{"formula": "Ta_Si defect 2.8 Å beneath the Si/Ti-terminated (131) surface of C54 TiSi2", "case": "indices refer to a cell with a < b < c", "xc": "rev-vdW-DF2", "remark": "this method missed its lab check on pure metals", "substitution energy (Ta taken from solid Ta, Si returned to solid Si) [eV]": 1.21, "segregation energy (from the like site 4.6 Å deep, negative if this site is favored) [eV]": -0.32}
{"formula": "Ir in place of one N atom 4.3 Å below the TiN(100) surface", "xc": "BEEF-vdW on rescaled rev-vdW-DF2 geometries", "remark": "the same calculation in rev-vdW-DF2 missed its lab check on pure metals", "substitution energy (Ir taken from solid Ir, N returned to gaseous NH3 minus 3/2 H2) [eV]": 6.75}